Simulation summary

- Al$_3$PAs$_2$ in I-4m2, #119: LDA hole effective mass (harmonic mean over directions) 0.271 m₀